Calculated properties

r2SCAN meta-GGA predicts that near-interface C dangling bond (Si3 backbonds) + NH2, SiO2 on polar 4H-SiC (distance from interface 2 1.0 Å, within 4H-SiC, (000-1) C-face in contact with SiO2) (remark: one site in one model; its depth differs with its charge; this method missed its lab check) has a length of the N-H bond, charge 0 of 1.006 angstrom, a harmonic N-H stretching-mode wavenumber (q = 0) of 3575 cm-1, an anharmonically corrected N-H stretching frequency, q = 0 of 3418 cm-1, a harmonic N–deuterium stretch wavenumber, q = 0 of 2613 cm-1 and an anharmonic stretch wavenumber of the N-D bond, charge 0 of 2528 cm-1.